[MACE-MPA-0 (machine-learned potential)] calcium bismuth sulfide Ca2Bi2S7 (#74): lowest optical-branch frequency at the BZ center (negative for an imaginary mode) = -122.5 cm⁻¹
[PET-OMAD-S (machine-learned potential)] tungsten chromium oxide W3CrO12 (#8): lowest optical-branch frequency at the BZ center (negative for an imaginary mode) = -59.13 cm⁻¹
[GGA-PBEsol] intermetallic La3Rh2CdGa2 (#38): lowest optical-branch frequency at the BZ center (negative for an imaginary mode) = 36.50 cm⁻¹
[HSE] intermetallic MgPtPd2 (#123): lowest optical-branch frequency at the BZ center (negative for an imaginary mode) = 120.7 cm⁻¹
[PET-OMat-S (machine-learned potential)] intermetallic CaIr2Al7 (#139): lowest optical-branch frequency at the BZ center (negative for an imaginary mode) = 71.92 cm⁻¹
[BEEF-vdW] Cs2UO2I4 (#12): lowest optical-branch frequency at the BZ center (negative for an imaginary mode) = 21.71 cm⁻¹
[PET-OMat-S (machine-learned potential)] intermetallic NbFe2Ni8 (#12): lowest optical-branch frequency at the BZ center (negative for an imaginary mode) = 135.0 cm⁻¹
[PET-OMat-S (machine-learned potential)] intermetallic Fe5CoPd6 (#71): lowest optical-branch frequency at the BZ center (negative for an imaginary mode) = 89.57 cm⁻¹
[HSE] La2TaN3O (#71): lowest optical-branch frequency at the BZ center (negative for an imaginary mode) = -146.1 cm⁻¹
[GGA-PBEsol] Pb3GeSe4 (#139): lowest optical-branch frequency at the BZ center (negative for an imaginary mode) = -111.8 cm⁻¹, R at 589 nm = 62.21 %, refractive index n (λ = 589 nm) = 5.967, k at 589 nm = 3.823, refractive index n (λ = 193 nm) = 1.087, k at 193 nm = 1.372
[MACE-MPA-0 (machine-learned potential)] lead tin hafnium oxide Pb2SnHf3O9 (#123): lowest optical-branch frequency at the BZ center (negative for an imaginary mode) = -138.3 cm⁻¹
[rVV10] TiZrS2Se2 (P-3m1): lowest optical-branch frequency at the BZ center (negative for an imaginary mode) = 28.39 cm⁻¹
[PET-OMat-S (machine-learned potential)] plutonium boride PuB12 (#225): lowest optical-branch frequency at the BZ center (negative for an imaginary mode) = 233.3 cm⁻¹
[GGA-PBEsol] RuFe2ZnC (P4/mmm): lowest optical-branch frequency at the BZ center (negative for an imaginary mode) = 116.2 cm⁻¹
[PET-MAD-S 1.6 (machine-learned potential)] Ti2PBi (P63/mmc): lowest optical-branch frequency at the BZ center (negative for an imaginary mode) = 73.70 cm⁻¹
[MACE-MPA-0 (machine-learned potential)] PdCoNi4 (Pmmm): lowest optical-branch frequency at the BZ center (negative for an imaginary mode) = 100.2 cm⁻¹
[PET-OMat-S+D3(BJ) (machine-learned potential)] C16H8N2 (P-1): lowest optical-branch frequency at the BZ center (negative for an imaginary mode) = 57.80 cm⁻¹
[PET-OMat-S (machine-learned potential)] ZrCrAl6 (P4/mmm): lowest optical-branch frequency at the BZ center (negative for an imaginary mode) = 140.9 cm⁻¹
[PET-OMAD-S (machine-learned potential)] indium gallium aluminum phosphide In2Ga4AlP7 (#160): lowest optical-branch frequency at the BZ center (negative for an imaginary mode) = 33.40 cm⁻¹
[PET-OMat-S (machine-learned potential)] intermetallic Hf8V (#139): lowest optical-branch frequency at the BZ center (negative for an imaginary mode) = -50.23 cm⁻¹
[SevenNet-0 (machine-learned potential)] cobalt nickel molybdenum oxide Co2NiMoO6 (#146): lowest optical-branch frequency at the BZ center (negative for an imaginary mode) = 98.06 cm⁻¹
[GGA-PBEsol] intermetallic Ti8Fe6IrPt (#139): lowest optical-branch frequency at the BZ center (negative for an imaginary mode) = 60.82 cm⁻¹
[GGA-PBEsol] intermetallic W4Mn3 (#166): lowest optical-branch frequency at the BZ center (negative for an imaginary mode) = 118.1 cm⁻¹
[MACE-MPA-0 (machine-learned potential)] intermetallic MgMnCuPt (#216) (remark: not the ground state): lowest optical-branch frequency at the BZ center (negative for an imaginary mode) = 100.7 cm⁻¹